- Ti3AlC2N2 [P3m1]: AM05 N(E) within ~0.2 eV of E$_F$ 0.310 states/eV per atom
- diindium selenide [P$\bar{3}$m1]: WC N(E) within ~0.2 eV of E$_F$ 0.305 states/eV per atom, mean magnitude of the group velocity on the Fermi surface 8.393 10⁵ m/s
- CaS$_2$Sc [R$\bar{3}$m]: OFR2 N(E) within ~0.2 eV of E$_F$ 0.417 states/eV per atom, mean magnitude of the group velocity on the Fermi surface 5.148 10⁵ m/s
- CaMg [Pm$\bar{3}$m]: HSE12s N(E) within ~0.2 eV of E$_F$ 0.759 states/eV per atom, mean magnitude of the group velocity on the Fermi surface 6.793 10⁵ m/s